Simulation summary

Q: What does r²SCAN+U+rVV10 give for NaVCl4 in C2/c, No. 15?
A: The ΔE_f is -1.7 eV/atom.

Task: estimate the r2SCAN meta-GGA result for Co2NiGa8 in Cmmm, No. 65.
Answer: N(E_F) 0.48 per eV per atom

Q: What does r2SCAN meta-GGA give for Rb3CuO3 in P-1, No. 2?
A: The energy above the convex hull is 0.0 meV atom⁻¹, the energy of cohesion is 3.26 eV/atom and the mass density is 4.51 g/cm³.

Task: estimate the r2SCAN meta-GGA result for IrGaAl2 in Cmcm, No. 63.
Answer: bulk modulus K 131 GPa

Q: What does r2SCAN meta-GGA give for Zr6FeCu in I4/mmm, No. 139?
A: The average Bader volume of Zr is 19.8 Å³, the average Bader volume of Fe is 20.2 Å³ and the average Bader volume of Cu is 19.0 Å³.

Q: What does r2SCAN meta-GGA give for Y2Zn2Te in R-3m, No. 166?
A: The mean interband ε″ (800–2500 nm) is 27.

Task: estimate the r²SCAN+rVV10 result for C17H11AuClN5Pt in Cmc21, No. 36.
Answer: electron occupation of the 5d subshell per platinum atom 8.4, occupied Pt 5d band centre relative to the VBM -2.46 eV, electron occupation of the 5d subshell per gold atom 9.4, occupied Au 5d band centre relative to the VBM -2.63 eV, electron occupation of the 2p subshell per carbon atom 2.6 and occupied C 2p band centre relative to the VBM -5.27 eV

Task: estimate the r²SCAN+rVV10 result for Fr2PbCl4 in I4/mmm.
Answer: calculated smallest direct band-gap energy E_g,dir 2.90 eV, calculated band gap including spin-orbit coupling 1.98 eV and calculated E_g^dir (with SOC) 1.98 eV

Task: estimate the r2SCAN meta-GGA result for Fe4Al2C in I41/amd, No. 141 (remark: metallic, and in good metals electrons carry most of the heat).
Answer: B/G 1.82, P-wave velocity V_P 6.67 km s⁻¹, S-wave velocity V_S 3.76 km s⁻¹, average sound velocity 4.18 km s⁻¹, Debye temperature T_D 555 K and amorphous limit of the lattice thermal conductivity 1.6 W/m-K

Task: estimate the r2SCAN meta-GGA result for CaHfO3 in P4/mbm, No. 127.
Answer: EFG V_zz (Ca) 4.87 ×10²¹ V/m², asymmetry parameter of the electric field gradient at Ca 0.81, Ca quadrupolar coupling constant C_Q (absolute value) 4.80 MHz, highest nuclear quadrupole resonance frequency of calcium 0.957 MHz, EFG V_zz (Hf) -3.58 ×10²¹ V/m² and asymmetry parameter of the electric field gradient at Hf 0.00

Q: What does r2SCAN meta-GGA give for Ag3CrO6 in Cmc21, No. 36?
A: The d(log moment)/d(log volume) is 0.02 and the modulus of hydrostatic compression is 49.3 GPa.

Q: What does r2SCAN meta-GGA give for BaPt4In in F-43m, No. 216?
A: The EFG V_zz (Ba) is 0.00 ×10²¹ V/m² and the EFG V_zz (In) is 0.00 ×10²¹ V/m².

Task: estimate the r2SCAN meta-GGA result for CuTi4N2S in P-6m2, No. 187.
Answer: bare conduction-electron plasma energy E_p 3.28 eV, lowest principal unscreened plasma frequency 2.62 eV, ħω of the lowest plasmon 16.05 eV, localized surface plasmon resonance quality factor −ε_1/ε_2 at 633 nm 0.08, opaque-surface solar absorptance α_sol 41 % and daylight transmission at 10 nm thickness 25 %

Task: estimate the r2SCAN meta-GGA result for Ba2Mg2SnSi in P4mm.
Answer: V/N 31 Å^3/atom

Task: estimate the r²SCAN+rVV10 result for BaSrPtGa in R3m.
Answer: electron occupation of the 4p subshell per gallium atom 2.6 and DOS-weighted average of E − E_F over occupied Ga 4p states -2.39 eV

Q: What does r2SCAN meta-GGA give for Heusler TbPd2Sn (remark: metallic, and in good metals electrons carry most of the heat)?
A: The carrier thermal conductivity at 300 K according to the Wiedemann–Franz law is 6.3 W/m-K, the B/G is 5.95, the P-wave velocity V_P is 3.71 km s⁻¹, the S-wave velocity V_S is 1.38 km s⁻¹, the average sound velocity is 1.56 km s⁻¹, the Debye temperature T_D is 173 K and the amorphous limit of the lattice thermal conductivity is 0.50 W/m-K.

Task: estimate the HSE06 hybrid DFT result for K2IrH6 in Fm-3m, No. 225.
Answer: calculated smallest direct band-gap energy E_g,dir 2.23 eV

Q: What does r2SCAN meta-GGA give for Hf2MnCu in P4/mmm, No. 123?
A: The mean Mn spin moment together with the spin it induces in its surroundings is 1.94 Bohr magnetons.

Task: estimate the r2SCAN meta-GGA result for ZrTaCr4 in F-43m, No. 216.
Answer: bare conduction-electron plasma energy E_p 4.43 eV, ħω of the lowest plasmon 10.51 eV, opaque-surface solar absorptance α_sol 38 %, daylight transmission at 10 nm thickness 9 % and mean interband ε″ (800–2500 nm) 31

Task: estimate the r2SCAN meta-GGA result for LaNb2Ni9 in R-3m, No. 166.
Answer: Nb quadrupolar coupling constant C_Q (absolute value) 39.6 MHz and highest nuclear quadrupole resonance frequency of niobium 6.60 MHz

Task: estimate the r2SCAN meta-GGA result for La4CoCu in P21/m, No. 11.
Answer: electron occupation of the 5d subshell per lanthanum atom 2.3, DOS-weighted average of E − E_F over occupied La 5d states -1.36 eV, electron occupation of the 4f subshell per lanthanum atom 0.2, DOS-weighted average of E − E_F over occupied La 4f states -1.22 eV, electron occupation of the 3d subshell per cobalt atom 7.9 and DOS-weighted average of E − E_F over occupied Co 3d states -1.64 eV

Task: estimate the r²SCAN+rVV10 result for Rb2ZrTiS5 in Cmc21, No. 36.
Answer: density of states effective mass for electrons 8.9 mₑ, effective density of states in the conduction band at 300 K 6.7e+20 cm⁻³, splitting between the lowest and second-lowest conduction bands 0.00 eV, hole effective mass m_h* 7.9 mₑ, effective hole mass for density of states calculations 8.6 mₑ and effective density of states at the valence band edge at 300 K 6.3e+20 cm⁻³

Q: What does r2SCAN meta-GGA give for Pd3Au2In3 in P63/mcm, No. 193?
A: The calculated electronic band gap is 0.0 eV.

Q: What does r2SCAN meta-GGA give for Sr2Rh4PtB4 in Fmmm (remark: metallic, and in good metals electrons carry most of the heat)?
A: The B/G is 1.88, the P-wave velocity V_P is 5.75 km s⁻¹, the S-wave velocity V_S is 3.21 km s⁻¹, the average sound velocity is 3.57 km s⁻¹, the Debye temperature T_D is 437 K and the amorphous limit of the lattice thermal conductivity is 1.1 W/m-K.